orthorhombic C3 Ta2 V1 (space group No. 71), biaxially strained by +1.2% in the (100) plane by DFT (PBEsol) => longest distance from C to its first shell of neighbours 2.226 Å, strain normal to the (100) plane -0.712 %
tetragonal Ca1 H1 Mg1 N1 (space group No. 109) by DFT (PBEsol) => mean electron mass 0.72 electron masses
δ3-MoN, [0001] axis strained uniaxially by +1.5% by DFT (PBEsol) => mean transverse strain -0.450 %
tetragonal O8 Ti3 Zr1 (space group No. 115), biaxially strained by -2.4% in the (110) plane by GFN1-xTB (tight binding) => volume 10.7 Å³ per atom
In3Na5O4 (space group Pmm2), -0.5% uniaxial strain along [010] by MACE-MPA-0 (machine-learned potential) => volume 18.2 Å³ per atom
monoclinic Co2 Ir1 (space group No. 15), biaxially strained by -0.75% in the (001) plane by DFT (PBE) => volume 12.1 Å³ per atom
monoclinic Ge2 Ni1 Pd1 (space group No. 11), uniaxial strain ∥ [010]: -2.25%, transverse dimensions constant by DFT (PBEsol) (remark: doubtful) => energy relative to the unstrained cell 4.854 meV/atom
tetragonal O6 Pb2 Sn1 Zr1 (space group No. 107) by DFT (PBE) => mean electron mass 0.34 electron masses